Simulation summary

crystal, system, theory, average Ce–OH bond length [Å], average Ce–Ow bond distance [Å], mean number of hydrogen bonds accepted from the solute by outer-shell water molecules, avg. no. of H-bonds accepted from outer H₂O
aqueous [Ce(OH)(H2O)7]³⁺, "dodecahedral, singlet", B3LYP-D4/C-PCM with 12 explicit outer waters, 2.075, 2.490, 13.5, 2